Formula & Symmetry & Theory & Result \\
\hline
ScCu & Cmcm & DFT-r2SCAN & ρλ along the worst axis 18.1 ×10⁻¹⁶ Ω m² \\
La$_{3}$As$_{2}$S & Immm, no. 71 & r2SCAN+rVV10 & ρλ along the worst axis 29.6 ×10⁻¹⁶ Ω m² \\
MnRuAs$_{6}$ & C2/m, no. 12 & DFT-r2SCAN & ρλ along the worst axis 193 ×10⁻¹⁶ Ω m²; charge-current spin polarization P$_{j}$ -61 % \\
AgAu$_{5}$Zn$_{6}$ & Immm, no. 71 & DFT-r2SCAN & ρλ along the worst axis 10.3 ×10⁻¹⁶ Ω m² \\
Zr$_{2}$NiCu & Pm, no. 6 & DFT-r2SCAN & ρλ along the worst axis 20.8 ×10⁻¹⁶ Ω m²; charge-current spin polarization P$_{j}$ -9 % \\
AsP & C2/m, no. 12 & r2SCAN+rVV10 & ρλ along the worst axis 390 ×10⁻¹⁶ Ω m² \\
VRh$_{2}$Al$_{3}$ & P4/mmm, no. 123 & DFT-r2SCAN & ρλ along the worst axis 36.5 ×10⁻¹⁶ Ω m² \\
La3RhSn & Amm2 & DFT-r2SCAN & ρλ along the worst axis 70.6 ×10⁻¹⁶ Ω m²; charge-current spin polarization P$_{j}$ 4 % \\
HoAuSn & P6$_{3}$mc, no. 186 & DFT-r2SCAN & ρλ along the worst axis 174 ×10⁻¹⁶ Ω m² \\
ScCu$_{2}$Si$_{3}$ & C2/m, no. 12 & DFT-r2SCAN & ρλ along the worst axis 38.5 ×10⁻¹⁶ Ω m² \\
Ca2Co12As7 & P-6 & DFT-r2SCAN & ρλ along the worst axis 95.8 ×10⁻¹⁶ Ω m²; charge-current spin polarization P$_{j}$ 43 % \\
Ba$_{3}$Pd$_{2}$Ga$_{2}$ & Immm, no. 71 & DFT-r2SCAN & ρλ along the worst axis 50.7 ×10⁻¹⁶ Ω m² \\